Calculated properties

We ran DFT (r2SCAN) on the interstitial O$_2$ molecule in InGaZnO$_4$ (amorphous) (averaged over void-adjacent sites) (remark: a learned potential made the glass; not checked against measurements, and a related check on crystals missed) and found that its effective correlation energy U is 0.32 eV. We ran optB88-vdW//r2SCAN+rVV10 on the reaction Ru(tmm)(CO)3 → Ru(tmm)(CO)2* + CO (Ru(tmm)(CO)3 = tricarbonyl(trimethylenemethane)ruthenium) at a full inhibitor layer of (tert-butyl)(dimethylamino)dimethylsilane (bound by SiMe2(tBu)(NMe2) + H* → SiC6H15* + C2H7N; 2.1 per nm²) on amorphous SiO$_2$ with 4.1×10¹⁴ OH/cm² (cell footprint 1.45 nm²) (remark: not checked against measurements; from a constrained structure, not a true saddle; one patch of a glass that a learned potential made; the slab has a lower form) and found that its transition-state energy (relative to the separated reactants) is 1.24 eV, its activation barrier (from the adsorbed state) is 2.14 eV and its shift of the transition-state energy by the inhibitor (inhibited less uninhibited surface, each at its best site) is 0.53 eV.